Computed values

Formula & Symmetry & Case & Method & Remark & Result \\
\hline
pristine Ir(111) & - & surface Ir atom (bonded to 9 Ir, and to F of the adsorbate; level with the adsorbate-free surface's top heavy atom; one of 2 alike) beside reacted F2 (split into 2 × F (on Ir)), adsorbed at an areal density of 0.98/nm² & PBEsol ΔSCF on r2SCAN+rVV10 geometries & its lab check passed, but had no case like this; other products may be lower & Ir 4f7/2 core-electron binding energy (CEBE) from E_F on a scale anchored to one measured line 60.95 eV; Ir 4f7/2 chemical shift referenced to the substrate's own Ir 4f7/2 line 0.14 eV \\
H2S on a Si(100)-(2×1) slab whose dimer atoms each carry one Br & - & molecular adsorption, coverage 0.85 nm⁻² & HSE06-D3//r2SCAN+rVV10 & not checked against measurements & E_ad (negative values indicate attraction to the surface) -0.22 eV \\
polar orthorhombic hafnia & Pca21 & pair made of an interstitial hydrogen atom and a fluorine-for-oxygen substitution, charge 0, at a 3-fold site of O, C1 symmetry, local vibrational mode: the 2nd highest of 3 & r2SCAN meta-GGA & - & proportion of the vibrational mode's kinetic energy localised on the hydrogen of the defect 0.95 \\
MnP-type molybdenum monoarsenide & - & geometry optimized at the r²SCAN level, axis convention b < a < c & r2SCAN + SOC & - & Fermi velocity averaged over the Fermi surface 3.57 ×10⁵ m/s \\
baddeleyite (zirconium dioxide) & - & pair made of an oxygen monovacancy and a chlorine-for-oxygen substitution, charge +3, on the O site with 3 Zr at 2.05 to 2.16 Å, atom: Cl with 4 Zr at 2.51 to 2.86 Å and 6 O at 2.64 to 3.11 Å, part of the defect & r2SCAN meta-GGA & - & ground-state q_Bader(Cl) -0.71 e \\
the gas-phase dissociative electron attachment e⁻ + ZnH(NMe2) → Zn(NMe2)⁻ + H & - & - & PBE0-D3(BJ)//ωB97X-D3(BJ) & not checked against measurements & 0 K thermochemical limit for the reaction 1.99 eV \\
the gas-phase dissociation HfCp2Br⁺ → HfCp2⁺ + Br & - & - & ωB97M-V//ωB97X-D3(BJ) & not checked against measurements & dissociation energy (T = 0 K) 4.13 eV \\
Si dangling bond (two O neighbors and one Si neighbor) near the interface between SiO2 and Si0.75Ge0.25(110) pseudomorphically strained to Si & - & 1.4 Å into the amorphous SiO2 from interface 1, total charge 0, reaction: Si• + H2 → Si-H + H & LC-ωPBE & one path at one site in one model; the released atom ends up bonded, not free; the same calculation in HSE06 missed its lab check & E_TS − E_IS 0.80 eV; activation energy for the reverse reaction, E_a,r 0.70 eV; energy change of the reaction (products minus reactants) 0.09 eV \\
gaseous Zn(OSiMe3)2 & - & name: bis(trimethylsiloxo)zinc & binary-encounter-Bethe (BEB) theory on Hartree-Fock orbitals with an ωB97M-V threshold & not checked against measurements & total electron impact ionisation cross-section at 10 eV 0.0234 Å²; total electron impact ionisation cross-section at 12 eV 0.471 Å²; total electron impact ionisation cross-section at 15 eV 2.24 Å²; total electron impact ionisation cross-section at 20 eV 8.51 Å²; total electron impact ionisation cross-section at 30 eV 17.7 Å²; total electron impact ionisation cross-section at 50 eV 25.7 Å² \\
amorphous SiO2 surface with an OH density of 4.1 nm⁻² & - & reaction OH* + BuSH → SBu* + H2O (BuSH = butanethiol), 1.45 nm² supercell & ωB97M-V//r2SCAN+rVV10 with a CCSD(T) cluster correction & not checked against measurements; one patch of a glass that a learned potential made; the slab has a lower form & reaction energy to the adsorbed products, relative to the separated reactants 0.15 eV; overall energy change of reaction from isolated reactants to isolated products 0.30 eV; product desorption energy 0.15 eV \\
non-crystalline Ga-Zn oxide of metal composition Ga:Zn = 1:2 & - & O atom (neighbours Ga at 1.86 Å (which has 4 O), Zn at 1.97 Å (4 O), Zn at 2.01 Å (4 O), Zn at 2.34 Å (4 O); 1.54 Å from the defect) at an O vacancy (charge +2; the missing O was bonded to 2 Ga and 2 Zn; nearest metals Zn at 1.6 Å, Zn at 2.1 Å, Ga at 2.4 Å, Ga at 2.9 Å and Zn at 3.1 Å) & HSE06 ΔSCF on r2SCAN geometries & not checked against measurements; a learned potential made the glass; includes a lasting rearrangement of the glass; without the cell's charged background, about 0.2 eV higher per unit of positive charge & ΔE_B(O 1s) with respect to the pristine-film O average 0.68 eV \\
SiO2/Si(001) & - & O atom (bonded to 1 P at 1.61 Å and 1 Si at 1.61 Å with an angle of 173°; bonded to the added P; 3.8 Å into the amorphous SiO2 from the interface) at a Si dangling bond (backed by three O) with P in place of the Si (charge 0; 3.1 Å into the amorphous SiO2 from the interface) in a stack & PBEsol ΔSCF on HSE06 geometries & atoms' shifts narrowly missed their lab check; one small model of the interface & ΔBE (O 1s, same atom, with defect minus without) 0.02 eV; initial-state O 1s binding energy shift relative to the same atom in the defect-free structure 0.30 eV; final-state contribution to the O 1s core-level shift relative to the same atom without the defect -0.28 eV \\
rock-salt magnesium oxide & - & germanium interstitial migration, path: the lowest for long-range travel within one plane, charge 0 & HSE06 hybrid DFT & not checked against measurements & migration energy 0.37 eV; migration volume ΔV_m = ∂E_m/∂P 1.5 Å^3; biaxial strain sensitivity of the activation energy for migration, (001) plane, tension positive, signed minimum over orientations -166 meV/%; rate of change of the diffusion barrier with equibiaxial tensile strain in the (001) plane, highest value over orientations 51 meV/%; smallest signed change in migration barrier per unit tensile strain over all orientations, uniaxial stress along [110] -109 meV/%; highest change in migration barrier per unit tensile strain over all orientations, uniaxial stress along [110] 119 meV/% \\
non-crystalline In–Ga–Zn oxide with [In]:[Ga]:[Zn] = 5:1:6 & - & In atom (bonded to 5 O; to 6 O without the defect; 2.46 Å from the defect) at an O vacancy (charge +2; the missing O was bonded to 3 In and 1 Zn; nearest metals In at 2.4 Å, In at 2.5 Å, Zn at 2.7 Å, In at 2.9 Å and Zn at 3.1 Å) & HSE06 on r2SCAN geometries & such values missed their lab check, which had only other elements; a learned potential made the glass & nuclear quadrupole interaction constant C_Q(¹¹⁵In) -343 MHz \\
bare CoSi2(111), ending in a Si-Co-Si trilayer & - & C atom (bonded to 3 H and N; one of 3 alike) of intact adsorbed NMe3, coverage 0.91 per nm² & r2SCAN on r2SCAN+rVV10 geometries & - & Bader atomic charge q(C) in the electronic ground state 0.25 e; net Bader charge of the core-ionized carbon atom, core-hole charge included -0.83 e; screening electrons gained by the adsorbate with the core hole (Bader count, which overstates charge transfer) 0.31 \\
gaseous MoOCl(NEtMe)⁺ & - & doublet, cation of: chloro(ethylmethylamido)oxomolybdenum & ωB97X-D3(BJ) & - & Mo–O separation 1.630 Å; Mo–Cl separation 2.215 Å; Mo–N separation 1.871 Å; θ_Cl-Mo-N 132 degrees; θ_Cl-Mo-O 118 degrees; θ_N-Mo-O 110 degrees \\
Al2Lu & Fd-3m & chlorine-for-lutetium substitution & RPBE & not checked against measurements & formation energy relative to the most stable Cl site in the extreme Al-rich limit, where a native defect has zero formation energy 0.00 eV; formation energy relative to the most stable Cl site in the extreme Lu-rich limit, where a native defect has zero formation energy 1.32 eV; relative formation energy of Cl (most stable site = 0) at chemical potentials midway between the two limits 0.00 eV \\
the reaction TaNI* → TaI* + N* on N-terminated ε-TaN(10-11) & - & - & r2SCAN+rVV10//rev-vdW-DF2 & the same calculation in rev-vdW-DF2 missed its lab check; the saddle has no imaginary mode on a rigid slab & activation barrier relative to the adsorbed reactant 1.54 eV \\
trimethylaluminum (TMA) adsorbed on clean Ni(100) & - & molecular adsorption, coverage 1.04 nm⁻² & r2SCAN+rVV10 & at best metastable, as a reacted form is lower in r2SCAN+rVV10 & Bader charge on the adsorbate (net, positive for electron loss) 0.34 e; adsorbate-induced work-function shift, Δφ -0.93 eV; adsorbate spin magnetic moment from Hirshfeld partitioning (absolute value) 0.08 μ_B \\
shorted ferroelectric capacitor with P4mm PbTiO3(001) meeting the terminal Rh plane of RhAl(001) at both interfaces & - & 16 cation planes thick, ending in TiO2 below and PbO above, CsCl-type RhAl strained to fit the film, abrupt single-domain model, polarized toward the top interface, planes counted from the interface that the polarization points away from & r2SCAN+rVV10 & not checked against measurements; the electrode is strained by up to 7.8% & out-of-plane component of the cation–anion relative polar displacement for cation layer 13 0.33 Å; out-of-plane component of the cation–anion relative polar displacement for cation layer 14 0.45 Å; out-of-plane component of the cation–anion relative polar displacement for cation layer 15 0.33 Å; out-of-plane component of the cation–anion relative polar displacement for cation layer 16 0.44 Å \\
the gas-phase reaction Pb(OEt)2 → PbH(OEt) + MeCHO & - & - & CCSD(T)//PBE0-D3(BJ) & not checked against measurements & 298 K reaction enthalpy 127.0 kJ mol⁻¹ \\
aqueous oxidation of the Si-H bond of SiH(SiH3)2-H (a cluster model of silicon) by H2O2 with F⁻ & - & nonconcerted oxidation, 3 additional explicit H₂O, 1 M preformed etchant complex & ωB97M-V/SMD//B3LYP-D4 & this method missed its lab check; the change with temperature is unreliable & Gibbs free energy barrier at 80 °C (largest rise from the reactants or any preceding minimum) 133.3 kJ mol⁻¹; decadic logarithm of the Eyring–Polanyi rate per bond in s⁻¹ at 80 °C with the pre-formed etchant complex at 1 mol dm⁻³ -6.9 \\
ruthenium & P63/mmc & jump of one solute W atom into a neighboring Ru vacancy, 2.7 Å hop along (1, 1, 0) in fractional coordinates & LAK + a wind-force scattering model & the same calculation in r2SCAN missed its lab check; its sign is often wrong in transition metals & wind effective valence times resistivity, K, with the current parallel to the atomic jump (negative sign for a wind force along the electron flow) 160 μΩ-cm \\
aqueous cleavage of the Ge-Ge bond of GeH2(GeH3)-GeH3 (a cluster model of germanium) by HF with H3O⁺ & - & reactants plus 3 explicit H2O, preformed etchant complex conc. 1 M, direct non-adduct route & r2SCAN-D4/SMD//B3LYP-D4 & this method missed its lab check; ωB97M-V's barriers for Ge and SiGe are far above those from measured etch rates & Gibbs free energy barrier at 25 °C (largest rise from the reactants or any preceding minimum) 173.5 kJ mol⁻¹; decadic logarithm of the Eyring–Polanyi rate per bond in s⁻¹ at 25 °C with the pre-formed etchant complex at 1 mol dm⁻³ -17.6 \\